Calculated properties

At the AM05 level, SrSbAs in P3m1 (constrained to the BaSbAs lattice) shows a density of states within about 0.2 eV of the Fermi level of 0.255 states/eV per atom.

According to hybrid DFT (HSE06), ordered Ti2As0.5Sb0.5Bi in P2/m has a density of states within about 0.2 eV of the Fermi level of 0.420 states/eV per atom.